First-principles data

Formula, Symmetry, Case, Method, Result
K2Sr4Ti5O14Cl2, Fmm2, (100) surface, r2SCAN+rVV10, ionization potential 6.49 eV
Sc2Nb3Si4 (scandium niobium silicide), "Pnma, no. 62", -, r²SCAN, total magnetic moment per atom 0.00 μB/atom